Calculated properties

CGaMn₃ (Pm3̄m) / DFT-r2SCAN / density 6.50 g/cm³ / energy above competing phases -8 meV/atom / cohesive energy 4.19 eV/atom / states at Fermi level 0.46 per eV per atom
CdLuMg (P6₃/mmc) / DFT-r2SCAN / density 7.31 g/cm³ / energy above competing phases 12 meV/atom / cohesive energy 2.57 eV/atom / states at Fermi level 0.67 per eV per atom
MgO₆W₂ (P4₂/mnm) / DFT-r2SCAN / density 8.28 g/cm³ / energy above competing phases 55 meV/atom / cohesive energy 6.27 eV/atom
Al₂GdGe₂ (P3̄m1) / DFT-r2SCAN / density 5.64 g/cm³ / energy above competing phases -63 meV/atom / cohesive energy 4.27 eV/atom / states at Fermi level 0.33 per eV per atom
As₄GaRbZn₄ (I4̄m2) / DFT-r2SCAN / density 5.25 g/cm³ / energy above competing phases 62 meV/atom / cohesive energy 2.44 eV/atom
MgMn₄Te₅ (P4/nmm) / DFT-r2SCAN / density 4.92 g/cm³ / energy above competing phases 35 meV/atom / cohesive energy 3.26 eV/atom
CoF₆K₂V (I4/mmm) / r2SCAN+rVV10 / density 3.75 g/cm³ / energy above competing phases 75 meV/atom / cohesive energy 4.60 eV/atom
FeCo3Rh4 (Im-3m) / DFT-r2SCAN / density 10.25 g/cm³ / cohesive energy 5.14 eV/atom / states at Fermi level 0.71 per eV per atom